otherwise H-covered Si(001)-2×1, band of the scissor of BH2 bonded to Ge and Si (one mode per cell) at the reacting site after the step BH3(g) → BH2* + H* (at the two atoms of one dimer (bare Si and bare Ge)), 2.4 nm² cell by rev-vdW-DF2 (remark: the product may have lower forms) -> harmonic wavenumber 1049 cm-1
monoclinic HfO2 [P21/c], Sn on Hf's site next to interstitial H, charge -1, C1 symmetry, local vibrational mode: the 2nd highest of 3 by PBEsol at r2SCAN's lattice -> harmonic wavenumber 1314 cm-1
a-Si3N4 with 4.3 NH2 sites/nm² and 4.3 NH sites/nm², band of the scissor of NH2 bonded to Si (5 modes per cell), 1.2 nm² cell by r2SCAN+rVV10 (remark: such values missed their lab check in r2SCAN+rVV10; one small patch, and a learned potential made the glass) -> harmonic wavenumber (intensity-weighted mean) 1554 cm-1, harmonic wavenumber with D in place of H 1164 cm-1
H-passivated diamond(111) with a single H on each top-layer C, band of the rock of CH3 bonded to Si (mixed with the motion of the slab's own bonds; the higher in wavenumber of 2 such; 3 modes per cell) at the reacting site after the step C-H* + SiMe3(NMe2) → C-SiMe3* + HNMe2, 0.9 nm² cell by rev-vdW-DF2 (remark: the product may have lower forms; less sure, as it couples to atoms that were held) -> harmonic wavenumber (intensity-weighted mean) 834 cm-1
HfZrO4 [Pc], complex of the H interstitial and Y at the Hf position, polar orthorhombic phase, Hf and Zr in alternate (001) planes, charge -2, C1 symmetry, local vibrational mode: the 2nd highest of 3 by HSE06 at r2SCAN's lattice -> harmonic wavenumber 1206 cm-1
monoclinic ZrO2 [P21/c], Hf on Zr's site next to interstitial H, charge -1, C1 symmetry, local vibrational mode: the highest of 3 by RPBE at r2SCAN's lattice -> harmonic wavenumber 1427 cm-1
hydroxylated α-Al2O3(0001) slab bearing 15.3 bridging OH per square nanometer of surface, band of the bend of OH bonded to two Al (the 4th highest in wavenumber of 4 such; one mode per cell) at the reacting site before the step O-H* + SiMe3Cl → O-SiMe3* + HCl, 1.4 nm² cell by PBEsol (remark: such values missed their lab check in r2SCAN+rVV10; less sure, as it couples to atoms that were held) -> harmonic wavenumber 737 cm-1
bare α-quartz SiO2(0001), closed by siloxane bridges, band of the antisymmetric C-H stretch of CH2 bonded to C and N (the higher in wavenumber of 2 such; one mode per cell) at the reacting site after the step Hf(NEtMe)4 → Hf(NEtMe)3* + NEtMe*, 1.4 nm² cell by r2SCAN+rVV10 (remark: such values missed their lab check in r2SCAN+rVV10; the product may have lower forms) -> harmonic wavenumber 3176 cm-1, anharmonic wavenumber (Morse estimate) 3049 cm-1, harmonic wavenumber with D in place of H 2358 cm-1
4H-SiC [P6_3mc], complex of the O interstitial and Ti at the Si position, 4H polytype, charge 0, Cs symmetry, local vibrational mode: the 2nd highest of 2, in a phonon gap by HSE06 at r2SCAN's lattice (remark: its lab check passed, but had no case like this; the structure may be metastable in r2SCAN) -> harmonic wavenumber 690 cm-1
β-Ga2O3 [C2/m], Be on Ga's site next to Cl on O's site, charge 0, at a 4-fold site of Ga and a 3-fold site of O, Cs symmetry, local vibrational mode: the 2nd highest of 2 by r2SCAN (remark: its lab check passed, but had no case like this; may lie within the host's longitudinal optical band) -> harmonic wavenumber 821 cm-1
OH/H-terminated Ge(100)-(2×1) (one of each per dimer, all OH on the same side of the dimer row), band of the Ge-O stretch of O bonded to Ge and Hf (mixed with the Hf-O stretch of O bonded to Ge and Hf; the higher in wavenumber of 2 such; one mode per cell) at the reacting site after the step O-H* + Hf(NMe2)4 → O-Hf(NMe2)3* + HNMe2, 1.3 nm² cell by r2SCAN+rVV10 (remark: the product may have lower forms) -> harmonic wavenumber 869 cm-1, harmonic wavenumber with D in place of H 880 cm-1
InGaZnO4 [P2/m], complex of an O monovacancy and Si at the Ga position, Ga and Zn ordered in rows, charge +1, C1 but nearly Cs symmetry, local vibrational mode: the highest of 4, mainly a stretch of O-Si by RPBE at r2SCAN's lattice (remark: its lab check passed, but had no case like this) -> harmonic wavenumber 904 cm-1
gaseous SiO(OH)⁻, singlet, anion of: hydroxooxosilicon by ωB97X-D3(BJ) -> harmonic wavenumber (mode 1 of 6 in ascending order) 325 cm-1, harmonic wavenumber (mode 2 of 6 in ascending order) 515 cm-1, harmonic wavenumber (mode 3 of 6 in ascending order) 703 cm-1, harmonic wavenumber (mode 4 of 6 in ascending order) 868 cm-1, harmonic wavenumber (mode 5 of 6 in ascending order) 1103 cm-1, harmonic wavenumber (mode 6 of 6 in ascending order) 3795 cm-1
gaseous TaO2H⁺, doublet, rearranged, cation of: hydridodioxotantalum by ωB97X-D3(BJ) -> harmonic wavenumber (mode 1 of 6 in ascending order) 269 cm-1, harmonic wavenumber (mode 2 of 6 in ascending order) 574 cm-1, harmonic wavenumber (mode 3 of 6 in ascending order) 588 cm-1, harmonic wavenumber (mode 4 of 6 in ascending order) 834 cm-1, harmonic wavenumber (mode 5 of 6 in ascending order) 1102 cm-1, harmonic wavenumber (mode 6 of 6 in ascending order) 3830 cm-1
clean Si0.75Ge0.25(001)-2×1, band of the bend of SiH bonded to Ge and two Si (2 modes per cell) at the reacting site after the step Si2H6(g) → Si2H5* + H* (at the two atoms of one dimer (bare Si and bare Si)), 2.4 nm² cell by r2SCAN+rVV10 (remark: the product may have lower forms) -> harmonic wavenumber (intensity-weighted mean) 616 cm-1, harmonic wavenumber with D in place of H 463 cm-1
zinc-blende SiGe, complex of the H interstitial and P at the Ge position, an ordered alloy, charge 0, C3v symmetry, local vibrational mode: the 3rd highest of 4, 2-fold degenerate by RPBE at r2SCAN's lattice -> harmonic wavenumber (64-site cell, one k-point) 439 cm-1
gaseous ZnF2⁻, doublet, anion of: zinc difluoride by ωB97X-D3(BJ) -> harmonic wavenumber (mode 1 of 3 in ascending order) 145 cm-1, harmonic wavenumber (mode 2 of 3 in ascending order) 458 cm-1, harmonic wavenumber (mode 3 of 3 in ascending order) 486 cm-1